Simulation summary

Within r²SCAN+rVV10, tetragonal Br₄SeW (I4) is found to have a crystallographic density Dx of 5.15 g/cm^3, a ΔE vs. competing phases of 29 meV/atom and a cohesive energy of the solid of 3.33 eV atom⁻¹. tetragonal BaCrO₄ (barium chromate) (I4₁/a) was studied in DFT (r2SCAN), where its crystallographic density Dx equals 4.48 g/cm^3, its ΔE vs. competing phases equals 27 meV/atom and its cohesive energy of the solid equals 5.37 eV atom⁻¹. Experiment gives BaCrO4 (orthorhombic, Pnma) a density of 4.49 g/cm³. zircon-type gadolinium vanadate was studied in r²SCAN+U, where its crystallographic density Dx equals 5.48 g/cm^3 and its ΔE vs. competing phases equals -216 meV/atom. In the lab, it shows a density of 5.48 g/cm³ (zircon, single crystal). MgMo6S8 (R-3) was studied in DFT (PBE), where its crystallographic density Dx equals 5.18 g/cm^3, its ΔE vs. competing phases equals 45 meV/atom, its cohesive energy of the solid equals 5.03 eV atom⁻¹ and its electronic DOS g(EF) equals 0.60 per eV per atom. SmNiO2(OH) (Pmc21) was studied in r²SCAN+U, where its crystallographic density Dx equals 7.11 g/cm^3 and its ΔE vs. competing phases equals 127 meV/atom. Cs2WCl6 (I4/mmm) was studied in r²SCAN+rVV10, where its crystallographic density Dx equals 4.16 g/cm^3, its ΔE vs. competing phases equals -55 meV/atom and its cohesive energy of the solid equals 3.76 eV atom⁻¹. Within r²SCAN+rVV10, orthorhombic CsFeS₃Sn (Fmmm) is found to have a crystallographic density Dx of 4.12 g/cm^3, a ΔE vs. competing phases of 45 meV/atom and a cohesive energy of the solid of 3.93 eV atom⁻¹. triclinic F₅MnNa₂ (P-1) was studied in r²SCAN+U+rVV10, where its crystallographic density Dx equals 2.94 g/cm^3 and its ΔE vs. competing phases equals 56 meV/atom. Within DFT (r2SCAN), monoclinic Ac₄N₂S₃ (C2/m) is found to have a crystallographic density Dx of 6.74 g/cm^3, a ΔE vs. competing phases of 14 meV/atom and a cohesive energy of the solid of 5.71 eV atom⁻¹. LuScBe2Ga2 (P3m1) was studied in DFT (r2SCAN), where its crystallographic density Dx equals 6.47 g/cm^3, its ΔE vs. competing phases equals 8 meV/atom, its cohesive energy of the solid equals 4.10 eV atom⁻¹ and its electronic DOS g(EF) equals 0.15 per eV per atom. Within DFT (r2SCAN), LaFeGe3 (I4mm) is found to have a crystallographic density Dx of 7.13 g/cm^3, a ΔE vs. competing phases of 32 meV/atom, a cohesive energy of the solid of 4.49 eV atom⁻¹ and an electronic DOS g(EF) of 0.32 per eV per atom. trigonal AlCdCl₄ (P-3) was studied in r²SCAN+rVV10, where its crystallographic density Dx equals 2.92 g/cm^3, its ΔE vs. competing phases equals 12 meV/atom and its cohesive energy of the solid equals 3.30 eV atom⁻¹. TiOsGe (Ima2) was studied in DFT (r2SCAN), where its crystallographic density Dx equals 11.49 g/cm^3, its ΔE vs. competing phases equals -39 meV/atom, its cohesive energy of the solid equals 6.14 eV atom⁻¹ and its electronic DOS g(EF) equals 0.27 per eV per atom. orthorhombic GdRbSe₃Zn (Cmcm) was studied in r²SCAN+rVV10, where its crystallographic density Dx equals 5.31 g/cm^3, its ΔE vs. competing phases equals -3 meV/atom and its cohesive energy of the solid equals 4.10 eV atom⁻¹. LiVF3 (R3c) was studied in r²SCAN+U, where its crystallographic density Dx equals 3.51 g/cm^3. Within r²SCAN+U, Mg3FeO4 (R-3m) is found to have a crystallographic density Dx of 4.20 g/cm^3 and a ΔE vs. competing phases of 11 meV/atom. Within DFT (r2SCAN), tetragonal Ac₂RaS₄ (I-42d) is found to have a crystallographic density Dx of 6.78 g/cm^3 and a cohesive energy of the solid of 5.37 eV atom⁻¹. Within DFT (r2SCAN), orthorhombic HfIrK₂O₆ (Fmmm) is found to have a crystallographic density Dx of 6.56 g/cm^3, a ΔE vs. competing phases of 101 meV/atom and a cohesive energy of the solid of 5.20 eV atom⁻¹. Within DFT (r2SCAN), orthorhombic MnP₂Sr (Amm2) is found to have a crystallographic density Dx of 3.94 g/cm^3 and a cohesive energy of the solid of 3.93 eV atom⁻¹. Within DFT (r2SCAN), tetragonal N₅U₄Zr (I4/m) is found to have a crystallographic density Dx of 13.15 g/cm^3, a ΔE vs. competing phases of 31 meV/atom and a cohesive energy of the solid of 6.74 eV atom⁻¹. tetragonal F₂Rb (I4/mmm) was studied in DFT (r2SCAN), where its crystallographic density Dx equals 3.46 g/cm^3, its ΔE vs. competing phases equals 36 meV/atom and its cohesive energy of the solid equals 2.84 eV atom⁻¹. tetragonal FeF₄ (iron tetrafluoride) (P-42₁m) was studied in r²SCAN+U, where its crystallographic density Dx equals 3.54 g/cm^3 and its ΔE vs. competing phases equals 37 meV/atom. Within DFT (r2SCAN), Ca2Pd2Ge (Fdd2) is found to have a crystallographic density Dx of 5.68 g/cm^3 and an electronic DOS g(EF) of 0.22 per eV per atom. Ta2Os3Ir3 (P63/mmc) was studied in DFT (r2SCAN), where its crystallographic density Dx equals 21.10 g/cm^3, its cohesive energy of the solid equals 8.15 eV atom⁻¹ and its electronic DOS g(EF) equals 0.69 per eV per atom.